Computed values

rev-vdW-DF2 predicts that Re on Mo's site beside an adatom of H in free-standing monolayer 2H-MoTe2 (remark: the same atoms are lower as another defect; not checked against measurements) has a formation energy when neutral (from hcp Re, H2 gas and bcc Mo) of 2.94 eV. r²SCAN+rVV10 predicts that Al on S's site in free-standing monolayer 2H-WS2 (remark: not checked against measurements) has a formation energy when neutral (from fcc Al and α-S) of 4.24 eV.